Simulation summary

GaAl3Sb4 (space group R3m) by r²SCAN -> unit cell dimension a 4.361 Å, unit-cell parameter c 42.72 Å, ρ_calc 4.515 g/cm^3, mean nearest-neighbor separation 2.667 Å
FrCsAgInCl6 (space group F-43m) by PET-MAD-S 1.6 (machine-learned potential) -> bulk elastic modulus 31 GPa